DFT results

## IrRu6 (R-3m)
HSE results
DOS near EF (about ±0.2 eV): 0.772 states/eV per atom

## HfPd2Se6 (C2/m), on the lattice of PtPd2Se6
HSE results
DOS near EF (about ±0.2 eV): 0.253 states/eV per atom